{"formula": "ZrTi2InC", "sg": "P4/mmm", "xc": "DFT (r2SCAN)", "partial DOS of Zr 4d states at EF per eV and Zr atom": 0.51, "partial DOS of Ti 3d states at EF per eV and Ti atom": 0.77, "partial DOS of In 5s states at EF per eV and In atom": 0.003, "partial DOS of In 5p states at EF per eV and In atom": 0.034, "partial DOS of C 2p states at EF per eV and C atom": 0.040}
{"formula": "Ca3Ni3Zn", "sg": "Cmcm", "xc": "DFT (r2SCAN)", "Ni–Ni nearest-neighbor distance [Å]": 2.38, "shortest Ni–Zn distance [Å]": 2.45, "shortest Ca–Ni distance [Å]": 2.81}